With r2SCAN, we obtain for monoclinic Zr2Si2SbTe (P21/m) an elongation of the crystal's equilibrium form of 1.06, a Wulff shape flatness of 1.23, a Wulff area fraction of the main facet family of 26 %, an average surface energy of the equilibrium crystal shape of 1.09 J/m², a formation energy ΔE_f for a 5 nm crystallite of -0.519 eV/atom and an equilibrium crystal shape (ECS) sphericity Ψ of 0.93.
With r2SCAN, we obtain for Mg5InTe6 (R-3m) a magnetic moment of 0.00 μ_B/atom.
Calculations on orthorhombic WCl2F2 (Immm) with r2SCAN+rVV10 yield a cell volume per atom of 17.8 A^3/atom.
Calculations on trigonal Zr20Sb12N3I (P-31m) with r2SCAN yield a density of 7.65 g/cm^3, a cohesion energy of 5.41 eV/atom and a density of states at the Fermi level of 0.43 per eV per atom.
Calculations on a rhombohedral Pt2Se3(0001) slab (R-3m) with r2SCAN+rVV10 yield a vacuum work function of 5.18 eV.
With r2SCAN, we obtain for V8CoAl (P4/mmm) a bulk modulus K of 145 GPa.
Calculations on a H interstitial in cubic spinel ZnAl2S4 with r2SCAN, against HSE06's band edges yield a position of the defect's donor level below E_CBM of 1.12 eV, an E_A − E_V of 2.31 eV and a trap depth of the deepest defect level, relative to the nearest band edge of 1.12 eV.
With the study of adsorption in HSE06+D4 (starting from r2SCAN's structures), we obtain for the (001) surface of Mo2N (I41/amd) an E_ads(H) from HSE06+D4 of -0.52 eV.
With r2SCAN+rVV10, we obtain for Na2AgAs (Cmme) a calculated band-gap energy of 0.80 eV.
Calculations on trigonal CaBe2As2 (P-3m1) with r2SCAN yield a magnetic moment of 0.00 μ_B/atom.
With r2SCAN, we obtain for NbGe2 (I4/mmm) a modulus of elasticity in shear of 124 GPa and a Young's modulus (Y) of 292 GPa.
With r2SCAN+U, we obtain for a triclinic HgMn4In2Te4O24(001) slab (P-1) (on: cation) a H2O adsorption energy (ΔE_ads) at a cationic metal or metalloid center of -1.24 eV, a NH3 adsorption energy (ΔE_ads) at a cationic metal or metalloid center of -1.91 eV and a cation-site adsorption energy of H2O relative to that of NH3 of 0.67 eV.
Calculations on Pd2SeBr2 (I-4m2) with r2SCAN yield a density of 5.89 g/cm^3, a signed distance to the hull of all other phases (positive above) of -5 meV/atom and a cohesion energy of 3.10 eV/atom.
Calculations on an orthorhombic ZnInSbTe(100) slab (Pmn21) with r2SCAN+rVV10 yield a specific surface energy of 0.49 J/m².
Calculations on tetragonal Ta2MoAs (P4/nmm) with a learned potential, on slabs that it relaxed and DFT didn't yield a mean surface energy γ of the equilibrium morphology (slabs relaxed by ML force field, not by DFT) of 1.12 J/m², an area fraction of the dominant facet family in the Wulff shape (MLIP-relaxed slabs, no DFT relaxation) of 67 %, a Wulff shape flatness (MLIP-relaxed slabs, no DFT relaxation) of 4.07, a Wulff shape elongation (MLIP-relaxed slabs, no DFT relaxation) of 1 and a Wulff particle sphericity Ψ (surface slabs relaxed by a machine-learning force field, not DFT) of 0.67.
Calculations on cubic La6Mg23 (Fm-3m) with r2SCAN yield a cell volume per atom of 26.6 A^3/atom.
Calculations on monoclinic SrCa3Cd2O6 (C2/m) with HSE06 yield a calculated band-gap energy of 3.76 eV.
Calculations on orthorhombic CsTa4WSi10N20 (Amm2) with r2SCAN yield a cell volume per atom of 13.4 A^3/atom.
Calculations on the (001) surface of Sr3AlSb2P (Cmce) with r2SCAN+rVV10 yield a specific surface energy of 0.49 J/m².
With r2SCAN+rVV10, we obtain for cubic VTc2As (Fm-3m) a cell volume per atom of 13.5 A^3/atom.
With the study of adsorption in HSE06 (starting from r2SCAN's structures), we obtain for an orthorhombic Mg3ZnO4(010) slab (Pmn21) an E_ads(H) from HSE06 of 0.29 eV.
With DD-r2SCANH with spin-orbit coupling, we obtain for vacancy-ordered double perovskite Cs2TeCl6 (Fm-3m) a smallest vertical gap relative to the band gap E_g, both from DD-r2SCANH of 0.20 eV.
Calculations on orthorhombic LaO(NO3) (Amm2) with r2SCAN yield a magnetic moment of 0.00 μ_B/atom.
Calculations on the (100) surface of A15 Mo3Al (Pm-3n) with PBEsol yield a vacuum work function of 4.37 eV.
Calculations on the (101) surface of tetragonal Li16O7(O2) (I4/mmm) with r2SCAN yield a specific surface energy of 0.46 J/m².
With r2SCANh, we obtain for trigonal Ba7Al2Se9 (P312) a cell volume per atom of 36.3 A^3/atom.
Calculations on hexagonal Nb3Se4 (P63/m) with r2SCAN yield a density of 6.41 g/cm^3, a signed distance to the hull of all other phases (positive above) of -48 meV/atom, a cohesion energy of 5.23 eV/atom and a density of states at the Fermi level of 0.46 per eV per atom.
With r2SCAN, we obtain for orthorhombic Zn3IO5F3 (Cmmm) an ε_∞ (r2SCAN) of 3.61.
With r2SCAN, we obtain for Ba8Al10O5(BO3)12 (P-1) a density of 3.85 g/cm^3, a signed distance to the hull of all other phases (positive above) of -5 meV/atom and a cohesion energy of 6.50 eV/atom.
Calculations on tetragonal NaTlCd2Te4 (I-42m) with HSE06 yield a calculated band-gap energy of 1.32 eV.
Calculations on the (1-10) surface of GdAgHg7Cd3Te4Se8 (P1) with r2SCAN yield a specific surface energy of 0.18 J/m².
Calculations on trigonal V9CoAl2 (P-3c1) with r2SCAN yield a modulus of elasticity in shear of 74 GPa and a Young's modulus (Y) of 196 GPa.